Calculated properties

| crystal | system | experiment | method | remark | result |
|---|---|---|---|---|---|
| t-elemental selenium | - | bulk modulus 8.3 GPa (298 K) | DFT-PBE | doubtful: it relaxed to a cell whose proportions differ from the given one's by over 8% | bulk modulus B 25 GPa |
| zirconium(IV) sulfide | two-dimensional structure, -1.5% uniaxial strain along the shortest lattice vector | - | DFT (LDA) | - | CBM depth below vacuum 5.59 eV |